Computed values

Crystal; System; Method; dTS(Rh-C), breaking bond [Å]; abs(ν_imag) at the TS, rigid slab [cm-1]; net Bader charge of the adsorbate at the transition state [e]; ZPE correction to the forward barrier [eV]
the reaction RhCp(CO)2* → RhCp(CO)* + CO* on Rh(111) precovered with 12.7 H per nm²; 1.57 nm² cell; rev-vdW-DF2; 2.17; 157; -0.07; -0.03